(101) surface of α-cristobalite SiO₂ with a single-silanol density of 4.9 nm⁻², C atom (in C4H12NSi; bonded to 2 H, N and C; one of 2 alike) of the adsorbed product of the step O-H* + SiH2(NEt2)2 → O-SiH2(NEt2)* + HNEt2, at a coverage of 0.61/nm²
functional: HSE06 ΔSCF on r2SCAN+rVV10 geometries
remark: not checked against measurements; the product may have lower forms
core-level C 1s binding-energy shift (relative to C bonded to 2 H, N and C in gaseous SiH2(NEt2)2): 0.09 eV

adsorbate-free Ru (0001) facet, C atom (bonded to 2 C and S, and to Ru of the surface) of intact adsorbed PhSH, at a coverage of 0.99/nm²
functional: PBEsol ΔSCF on r2SCAN+rVV10 geometries
remark: not checked against measurements; at best metastable, as a reacted form is lower
core-level C 1s binding-energy shift (relative to C bonded to 2 C and S in gaseous PhSH, after adding the adsorbate-free surface's work function): -0.94 eV

NH₂/NH-terminated a-Si₃N₄ (4.3 NH₂ nm⁻², 4.3 NH nm⁻²), C atom (in C2H4O; bonded to H, O and C, and to N of the surface) of reacted MeCHO (inserted into a surface Si-N bond), at a coverage of 0.86/nm²
functional: HSE06 ΔSCF on r2SCAN+rVV10 geometries
remark: not checked against measurements; one small patch, and a learned potential made the glass; the surface is metastable, as it has a lower form; other products may be lower
core-level C 1s binding-energy shift (relative to C bonded to H, O and C in gaseous MeCHO): -3.01 eV

adsorbate-free Ir (111) facet, C atom (bonded to H and 2 C, and to Ir of the surface; C-C 1.43 to 1.48 Å, C-surface Ir 2.28 Å) of intact adsorbed CpH, at a coverage of 0.98/nm²
functional: r2SCAN ΔSCF on r2SCAN+rVV10 geometries
remark: not checked against measurements
core-level C 1s binding-energy shift (relative to C bonded to H and 2 C in gaseous CpH, 1.35 and 1.46 Å from its heavy neighbours, after adding the adsorbate-free surface's work function): -0.62 eV
initial-state part of the C 1s shift (relative to C bonded to H and 2 C in gaseous CpH, 1.35 and 1.46 Å from its heavy neighbours, after adding the adsorbate-free surface's work function): 2.56 eV
final-state (screening) part of the C 1s shift (relative to C bonded to H and 2 C in gaseous CpH, 1.35 and 1.46 Å from its heavy neighbours, after adding the adsorbate-free surface's work function): -3.18 eV

α-Al₂O₃ [R3̄c, #167], complex of C on the O site and Si on the Al site, charge -1, atom: C with 1 Si at 1.72 Å and 3 Al at 1.86 to 1.93 Å, part of the defect
functional: r2SCAN ΔSCF
remark: such values missed their lab check; less sure, as charge may have moved towards the hole
C 1s core-level binding energy shift relative to substitutional C on the Al site in charge state +1: -13.05 eV
final-state contribution to the C 1s core-level shift relative to C on the Al site in charge state +1: -0.60 eV

bare NiSi(010), in the setting Pnma, whose b is the shortest axis, C atom (in C2H3O; bonded to 3 H and C) of reacted acetic acid (split into C2H3O (on Ni and Si) and OH (on Si)), coverage 0.89 per nm²
functional: RPBE ΔSCF on r2SCAN+rVV10 geometries
remark: not checked against measurements; the thin slab distorts; the surface is metastable, as it has a lower form; other products may be lower
chemical shift of the carbon 1s binding energy relative to C with 3 H and one C as neighbours in AcOH vapour after adding the work function of the surface without adsorbate: -2.65 eV

SiO₂ on polar 4H-SiC surfaces, added C atom (bonded to 4 C at 1.66 to 1.67 Å; 6.4 Å into the 4H-SiC from the interface at the C face (000-1) of 4H-SiC) at C on Si's site (charge 0; 6.4 Å into the 4H-SiC from the interface at the C face (000-1) of 4H-SiC) in a stack
functional: r2SCAN ΔSCF on HSE06 geometries
remark: atoms' shifts narrowly missed their lab check; one small model of the interface
C 1s XPS peak shift toward higher binding energy relative to the mean line inside defect-free 4H-SiC: 3.39 eV

bare C54-TiSi2(001), C atom (in C4F3; bonded to F and C, and to Si of the surface) of reacted hexafluorobutadiene (split into C4F3 (on Si and Ti) and 3 × F (on Ti)), coverage 0.64 per nm²
functional: PBEsol ΔSCF on r2SCAN+rVV10 geometries
remark: not checked against measurements; the thin slab distorts; the surface is metastable, as it has a lower form; other products may be lower
chemical shift of the carbon 1s binding energy relative to C with 2 F and one C as neighbours in C₄F₆ vapour after adding the work function of the surface without adsorbate: -6.86 eV